Calculated properties

With r2SCAN+rVV10, we obtain for the reaction N(g) → N(surface) on N/Cu(100) with 7.9 N atoms nm⁻² adsorbed on the originally clean surface (1.01 nm^2 surface supercell) (remark: this method missed its lab check) a mean reaction energy between zero coverage and this coverage of -4.74 eV. Calculations on In_Si–C_Si in c-silicon (charge -1, C3v symmetry, local vibrational mode: the highest of 2, 2-fold degenerate) with r²SCAN yield a kinetic energy distribution (KED) fraction for the C atom in the defect of 0.81, a fraction of the mode's kinetic energy on a Si atom 1.95 Å from the defect's C atom (largest fraction among 3 such atoms) of 0.06, a kinetic energy fraction of the mode localized on the 2nd largest contributor of the 3 Si neighbors at 1.95 Å from the defect C of 0.06 and a 3rd highest kinetic energy distribution (KED) fraction among the 3 silicon atoms 1.95 Å from the defect's carbon of 0.06. With ωB97M-V//ωB97X-D3(BJ), we obtain for gaseous RhCl(OH) (name: chloro(hydroxo)rhodium) a proportion of Rh 4d character in the extra electron's orbital in the optimised anion structure of 67 %, a proportion of Rh 5s character in the extra electron's orbital in the optimised anion structure of 24 %, a proportion of Cl 3p character in the extra electron's orbital in the optimised anion structure of 5 % and an RMS orbital radius of the additional electron in the relaxed negative ion of 1.4 angstrom. With rev-vdW-DF2 on r2SCAN+rVV10 geometries, we obtain for the reaction Si-O + HF → Si-F + H-O of one molecule with one Si-O bond in amorphous phase of SiO2 (attack on Si bonded to 4 O, cleaving one typical 1.62 Å bond to O that bridges 2 Si at 128°) (remark: the same calculation in r2SCAN+rVV10 missed its lab check on reaction energies; a learned potential made the glass) a reaction energy relative to the gas-phase molecule and the pristine glass (negative = exothermic) of 0.32 eV. With r2SCAN+rVV10, we obtain for one In atom on free-standing monolayer 1T-SnS2 with one S vacancy in the upper face (remark: not checked against measurements) an E_a for penetration of the sheet from above, from the landing site of 1.92 eV, a crossing barrier from the lower face to the upper face, with the landed adatom as initial state of 2.14 eV and an activation energy for penetration of the sheet from its lowest-energy site of 2.18 eV. Calculations on SiH3(NMe2) adsorbed on bare InP(110) (coverage 0.68 × 10¹⁴ cm⁻², molecular state) with RPBE-D3//r2SCAN+rVV10 (remark: the same calculation in r2SCAN+rVV10 missed its lab check) yield an adsorption energy (negative if bound) of -0.79 eV. With LAK with a full core hole on r2SCAN geometries, we obtain for an O atom (neighbours Ga at 1.84 Å (which has 4 O), In at 2.03 Å (5 O), In at 2.21 Å (6 O)) in amorphous In-Ga oxide (In:Ga = 1:1) (defect-free, quenched sample 2, rearranged to a lower form, 1 eV broadening, energy scale calibrated to ZnO's measured peak) (remark: such values missed their lab check; a learned potential made the glass) a rising-edge energy at 0.25 Mb in the O K-edge absorption spectrum of 531.75 eV, a centroid energy of the O K-edge absorption spectrum between 528 and 548 eV of 538.24 eV, an O K-edge XAS peak position (1st of 2 peaks) of 535.3 eV and an O K-edge XAS peak position (peak 2 of 2) of 544.7 eV. With PBE0-D3(BJ), we obtain for the gas-phase reaction [CuEt]2 → 2 CuEt (remark: not checked against measurements; the dimer is a loose pair) a 298 K dissociation enthalpy of 108.4 kJ/mol and a reaction entropy at 298 K and 1 bar of 179 J/(mol K). With r2SCAN+rVV10, we obtain for the reaction SiCl4 → SiCl3* + Cl* on bare Ge(100), with buckled dimers (p(2×2)) (1.28 nm² cell) a r(Si–Ge) for the bond formed, product structure of 2.38 angstrom and a r(Cl–Ge) for the bond formed, product structure of 2.19 angstrom. Calculations on gaseous Ni(PMe3)⁻ (doublet, in loosely held pieces, anion of: (trimethylphosphine)nickel) with ωB97X-D3(BJ) yield a net atomic charge of nickel in the Hirshfeld scheme of -0.81 e and a spin population (Hirshfeld) of the nickel atom of 1.01. With r²SCAN, we obtain for an In atom (bonded to 5 O; 3.54 Å from the defect) at an O vacancy holding one H (charge -1; as H on metal; the missing O was bonded to 1 In and 2 Ga; nearest metals Ga at 1.5 Å, Ga at 1.7 Å, In at 2.7 Å, Zn at 3.1 Å and In at 3.5 Å) in amorphous 1:3:2 indium-gallium-zinc oxide (remark: not checked against measurements; a learned potential made the glass; metals trap two of the electrons, and in HSE06 such forms are almost never as stable as charge +1; without the cell's charged background, about 0.2 eV higher per unit of positive charge; with the core hole its sign may differ) an initial-state In 1s core-level shift (CLS) from the mean In binding energy in the defect-free film of -0.09 eV and an initial-state In 1s core-level shift (CLS) from the same atom's binding energy in the pristine structure of -0.20 eV. Calculations on a vertical stack of monolayer MoS2 (top) and polar monolayer CuInP2S6 (bottom) (cells: 2×2 on 1×1, strained to fit: polar layer, polar-layer dipole: from away (initial) to toward MoS2 (final)) with HSE06-D3(BJ) on r2SCAN+rVV10 geometries (remark: not checked against measurements; probably too large, from the D3 term) yield an energy change ΔE of -3.83 meV/Å^2. Calculations on the gas-phase dissociative ionization e⁻ + GeMeF2 → GeF2 + CH3⁺ + 2 e⁻ with CCSD(T)//ωB97X-D3(BJ) (remark: not checked against measurements) yield a 0 K thermochemical threshold energy of 10.79 eV. Calculations on [Ru(C2H2O2S)(H2O)4]⁺(aq) (octahedral, doublet, ligand bound by 1 carboxyl O and 1 thiol S; ligand, in any protonation state: thioglycolate) with ωB97M-V/SMD//B3LYP-D4 with no outer waters yield a Ru partial atomic charge (IAO) of 1.09 e, an intrinsic atomic orbital charge on the thioglycolate ligand of -0.85 e, an average net charge per water ligand from IAO population analysis of 0.19 e, an IAO partial charge of the most positively charged hydrogen atom of 0.446 e and a spin population ρ_s(Ru) of 0.74. Calculations on an O atom (bonded to 1 In and 3 Zn; 3.98 Å from the defect) at interstitial H (charge -1; as a hydroxyl; nearest metals Zn at 2.4 Å, Zn at 2.4 Å, Zn at 2.6 Å, Zn at 2.8 Å and Zn at 2.9 Å) in amorphous In-Zn-O with In:Zn = 1:5 with LAK on r2SCAN geometries (remark: such values missed their lab check; a learned potential made the glass; it may ionize in a larger cell; metals trap two of the electrons, and in HSE06 such forms are almost never as stable as charge +1; includes a lasting rearrangement of the glass) yield a C_Q(¹⁷O) of -1.49 MHz. Calculations on N on As's site at the coherent twin boundary on (111) in InAs [F-43m] (a rotation twin, charge 0) with r²SCAN (remark: not checked against measurements) yield an E_seg at the site nearest the fault plane, negative for binding of -0.006 eV and a change in fault energy per 1% of sites, estimated for a dilute random solid solution of -0.3 mJ/m². With r2SCAN-D4/SMD//B3LYP-D4, we obtain for the reaction of SiH(OH)2-NHSiH3 (SiN cluster model) with liquid water to break the Si-N bond (direct pathway with no adduct intermediate, in pure water, 3 extra water molecules treated explicitly) (remark: this method missed its lab check) a ΔG_RC relative to isolated reactants (T = 25 °C) of 9.0 kJ/mol, a G(TS) − G(separated reactants) for Si–O bond making, Si–N bond breaking and 3 H transfers at 25 °C of 70.7 kJ/mol and a Gibbs free energy of the product complex relative to the separated reactants at 25 °C of -25.7 kJ/mol. Calculations on one HF molecule in phosphosilicate glass with one P to eight Si (modelled as Si32P4O74) (at one cell's lowest site, centred 2.23 Å from the nearest atom of the undisturbed glass, closest contact H to O 1.48 Å, at rest) with r2SCAN+rVV10 (remark: the glass is a bond-switching model) yield an overall charge on the molecule by Bader partitioning of -0.06 e, a bond distance within the molecule of 0.978 angstrom, a maximum displacement d_max of any glass atom of 0.18 angstrom and an E_strain (glass) of 0.12 eV. Calculations on the etch step (*C)3SiH + HF(g) → (*C)3SiF + H2(g) (HF replacing H) on 4H-SiC(0001), with one H on each top Si atom (0.98 nm² cell) with RPBE//r2SCAN+rVV10 (remark: not checked against measurements; on the hexagonally stacked one of this polytype's two terraces) yield a binding energy of the reactant to the surface (negative if bound) of 0.01 eV, an overall reaction energy (isolated reactants to isolated products) of -1.12 eV, a reaction energy from separated reactants to adsorbed products of -1.14 eV and a desorption energy of the gas-phase product of 0.01 eV. With RPBE on r2SCAN geometries, we obtain for Co_N in VN (vanadium nitride) [P-6m2, No. 187] (chemical potentials bounded by the elemental phases or spontaneous vacancy formation, competing compounds not considered) (remark: not checked against measurements) a Co impurity formation energy in the V-rich limit, referenced to bulk Co of 4.71 eV and a Co impurity formation energy in the N-rich limit, referenced to bulk Co of 6.66 eV. Calculations on the Nb + Ba system (two neutral atoms in free space) (most stable electronic state found) with scalar-relativistic r2SCAN yield an E(HOMO) at a distance of 0.8 Å of -3.48 eV, an E(HOMO) at a distance of 0.9 Å of -3.86 eV, an E(HOMO) at a distance of 1 Å of -3.93 eV, an E(HOMO) at a distance of 1.1 Å of -4.23 eV, an E(HOMO) at a distance of 1.2 Å of -4.17 eV and an E(HOMO) at a distance of 1.3 Å of -4.18 eV. With r2SCAN-D4//ωB97X-D3(BJ), we obtain for the addition reaction WOF4 + BH3 → WH(BH2O)F4 in the gas phase (remark: not checked against measurements) an enthalpy change at 298 K from the separated reactants to the singlet activated complex of step 2 of 2 of -10.6 kJ/mol. Calculations on one Ir atom on free-standing monolayer 1H-TaS2 with one S vacancy in the upper face with RPBE on rev-vdW-DF2 geometries (remark: the same calculation in r2SCAN+rVV10 missed its lab check) yield an E_sheet + E_free atom − E_sheet+atom at the most stable site of 5.73 eV, a ΔE_TS for atom permeation, referenced to the gas-phase atom of -3.31 eV, an energy of the most strongly bound site measured from the adatom state on the pristine sheet of -1.25 eV and a transition-state energy of through-layer migration, adatom on the pristine layer as reference of 1.17 eV. With r2SCAN ΔSCF on r2SCAN+rVV10 geometries, we obtain for a C atom (bonded to 3 H and C; one of 3 alike) of intact adsorbed tBuCOOH on Mo(110)-(2×1) with 0.5 ML of O in threefold hollow sites (adsorbed at an areal density of 0.89/nm²) (remark: not checked against measurements) an initial-state part of the C 1s shift (relative to C bonded to 3 H and C in gaseous tBuCOOH, after adding the adsorbate-free surface's work function) of 0.91 eV.